DFT results

compound & system & theory & remark & log10 r (r in s⁻¹ per free site) from the gas phase at 1 Torr, 150 °C & log10 r (r in s⁻¹ per free site) from the gas phase at 1 Torr, 250 °C & log10 r (r in s⁻¹ per free site) from the gas phase at 1 Torr, 350 °C & log10 of the rate constant (s⁻¹) from the adsorbed state at 150 °C & log10 of the rate constant (s⁻¹) from the adsorbed state at 250 °C & log10 of the rate constant (s⁻¹) from the adsorbed state at 350 °C \\
\hline
α-cristobalite SiO2(101) with 4.9 F per nm² & ligand transfer F* + SiCl4 → Cl* + SiFCl3, which hands Cl to a top Si atom (originally bonded to 3 O and 1 F), 1.63 nm² cell & transition-state theory on ωB97M-V//r²SCAN+rVV10 & r2SCAN+rVV10 missed its lab check on barriers & -20.6 & -16.5 & -13.7 & -13.7 & -8.9 & -5.6 \\